First-principles data

r2SCAN+rVV10 run on slab model of the tetragonal HfO2 (100) surface (P42/nmc, free-standing, 8 cation layers), ε∥ = +3% (biaxial), both faces clean, (hkl) in the 3.6 × 3.6 × 5.2 Å setting (remark: not checked against measurements; the film left that phase as it relaxed, and what it became depends on the search) finished: layer-resolved ECoN averaged over both slab faces, cation layer 1 from the surface = 5.4, layer-resolved ECoN averaged over both slab faces, cation layer 2 from the surface = 6.2, layer-resolved ECoN averaged over both slab faces, cation layer 3 from the surface = 6.0, layer-resolved ECoN averaged over both slab faces, cation layer 4 from the surface = 6.1
r2SCAN+rVV10 run on a free-standing (110) film of 6 cation layers cut from tetragonal (P42/nmc) ZrO2, indexed on a 3.6 × 3.6 × 5.2 Å cell, with 1 × (O replaced by 2 F) on each face per 26 Å² cell (remark: not checked against measurements; it may have no barrier to the lower form; only metastable) finished: effective coordination number (ECN) in cation layer 1, counting from the face with higher E_vac = 6.1, effective coordination number (ECN) in cation layer 2, counting from the face with higher E_vac = 6.8, effective coordination number (ECN) in cation layer 3, counting from the face with higher E_vac = 6.6, effective coordination number (ECN) in cation layer 4, counting from the face with higher E_vac = 6.6, effective coordination number (ECN) in cation layer 5, counting from the face with higher E_vac = 6.9, effective coordination number (ECN) in cation layer 6, counting from the face with higher E_vac = 6.1
r2SCAN+rVV10 run on a free-standing (111) film of 5 cation layers cut from polar orthorhombic (Pca21) Hf0.5Zr0.5O2, polar axis c, Hf and Zr in alternate planes, 1×2 cell, with 3 × (OH⁻ added on the positive face and H⁺ added on the negative face) per 91 Å² cell (remark: not checked against measurements) finished: layer-resolved ECoN, cation layer 1 from the positive (P+) polar surface = 5.8, layer-resolved ECoN, cation layer 2 from the positive (P+) polar surface = 6.9, layer-resolved ECoN, cation layer 3 from the positive (P+) polar surface = 6.7, layer-resolved ECoN, cation layer 4 from the positive (P+) polar surface = 6.7, layer-resolved ECoN, cation layer 5 from the positive (P+) polar surface = 5.9